A Ga atom (bonded to 4 O; 2.42 Å from the defect) at interstitial H (charge +1; as a hydroxyl; nearest metals Zn at 2.3 Å, Ga at 2.4 Å, Zn at 2.8 Å, In at 3.0 Å and Ga at 3.1 Å) in non-crystalline InGaZnO4 was studied in HSE06 on r2SCAN geometries (remark: such values missed their lab check; a learned potential made the glass; the structure isn't a minimum in HSE06; includes a lasting rearrangement of the glass), where its quadrupole interaction constant C_Q of the ⁷¹Ga nucleus equals -2.3 MHz.